B20 cobalt monogermanide (No. 198), under 8 GPa pressure by r2SCAN meta-GGA (remark: without LO-TO splitting) → highest optical phonon frequency at Γ 317 cm-1
SiSSe (No. 156), sheared by +2.25% between the [11̄00] and [0001] axes by DFT-LDA → theoretical smallest valence-to-conduction band gap at the same k-point 1.336 eV
MoIrS₄, free-standing 2D crystal by GGA-PBE → net spin moment 0.2 μB per atom
Sb2TeSe (R-3m) by GGA-PBEsol → average DOS within approximately ±0.2 eV of the Fermi level 0.536 states/eV per atom